Simulation summary

We ran rev-vdW-DF2 on CH2CCHC/Ru(0001) and found that its minimum adsorbate–surface C–Ru distance is 1.99 angstrom, its longest C-C bond length in the adsorbate is 1.46 angstrom and its r(C–H) within the adsorbate is 1.10 angstrom.